Computed values

CF adsorbed on bare Si(100), with buckled dimers (p(2×2)), coverage 0.85 per nm², reacted: split into C (on Si) and F (on Si), 1 C-F bond opened by RPBE-D3//r2SCAN+rVV10 (remark: the same calculation in r2SCAN+rVV10 missed its lab check; other products may be lower) -> reactive adsorption energy relative to the gas-phase molecule (negative = exothermic) -5.20 eV
amorphous Si$_3$N$_4$ (NH$_2$: 4.3 nm⁻², NH: 4.3 nm⁻²), surface Si atom (bonded to 3 N, and to F of the adsorbate; 2.4 Å below the adsorbate-free surface's top heavy atom) beside reacted NF3 (split into N2 (with N from the slab, with no bond to the surface), 2 × F (on Si) and HF (with H from the slab, with no bond to the surface)), coverage 0.86 per nm² by r2SCAN on r2SCAN+rVV10 geometries (remark: one small patch, and a learned potential made the glass; the surface is metastable, as it has a lower form; other products may be lower) -> initial-state Bader charge of Si (no core hole) 3.14 e, atoms-in-molecules (AIM) charge on Si with the core vacancy present and its charge counted 3.23 e
t-Hf$_{0.5}$Zr$_{0.5}$O$_2$ (001) slab in vacuum (P42/nmc, 6 cation layers), indexed on a 3.6 × 3.6 × 5.2 Å cell, Hf and Zr in alternate planes, with 3 H2O taken up on each face per 26 Å² cell by r2SCAN+rVV10 (remark: not checked against measurements; the film left that phase as it relaxed, and what it became depends on the search; some molecules are loosely bound and turn easily; sensitive to the arrangement of H; the k-mesh can miss a band edge) -> average ionization potential of the two surfaces 6.51 eV, electron affinity averaged over both surfaces 1.99 eV, calculated E$_{gap}$ (counting any surface states) 4.5 eV
gaseous HfCp, name: (cyclopentadienyl)hafnium by ωB97M-V//ωB97X-D3(BJ) (remark: not checked against measurements; more diffuse functions might bind the anion more) -> adiabatic electron affinity (EA_a) 0.23 eV, E(neutral) − E(anion) at the anion's equilibrium geometry 0.19 eV
monoclinic P21/c ZrO$_2$ with 6.25% cation-site Ga doping and 1.56% of O sites vacant for charge compensation, clamped to the polar phase's (001) plane at +2% biaxial strain, in its own lowest orientation, one quasi-random Zr30Ga2O63 cell by r2SCAN+rVV10 -> effective coordination number of Ga 5.0, average bond length of Ga 1.974 Å, effective coordination number of Zr 6.5, average bond length of Zr 2.133 Å, effective coordination number of O 3.3, average bond length of O 2.126 Å
monoclinic zirconium oxide, Sb-on-Zr substitution, charge 0, spin 1/2, about C1 symmetry by PBEsol on HSE06 geometries (remark: this charge is never the stable one) -> net spin magnetization summed over all O sites 0.62 electrons, net spin magnetization summed over all Sb sites 0.29 electrons, net spin magnetization summed over all Zr sites 0.09 electrons
niobium monophosphide (I4$_1$md), free-standing [100] NW (diameter 0.78 nm), 10 atoms per repeat, as Nb5P5 by PBEsol on rescaled r2SCAN geometries (remark: this method missed its lab check on elements' work functions) -> work function Φ 4.29 eV
gas-phase dissociation Zr(NMe2)(OH)2⁻ → Zr(NMe2)(OH)⁻ + OH by ωB97M-V//ωB97X-D3(BJ) (remark: not checked against measurements; more diffuse functions might bind the anion more) -> dissociation energy D_0 5.39 eV